Computed values

PBE+D4 run on Li3Zn (Fm-3m) finished: C44 = 21.41 GPa, polycrystalline Poisson's ratio ν (Hill average) = 0.322
GGA-PBEsol run on Sc2PbHfO6 (scandium lead hafnium oxide) (#148), at 3 GPa finished: unit-cell parameter a = 5.631 Å, length of lattice vector c = 15.09 Å, calculated density = 6.871 g/cm^3, mean nearest-neighbour distance = 2.071 Å
MACE-MPA-0 (machine-learned potential) run on TiWO5 (titanium tungsten oxide) (#31) finished: G_Hill = 59.44 GPa, Young's modulus (Voigt–Reuss–Hill average) = 157.1 GPa
B3LYP run on rutile TiO2 finished: calculated minimum direct energy gap = 3.651 eV; vs lab value: smallest direct gap = 3.2 eV (rutile)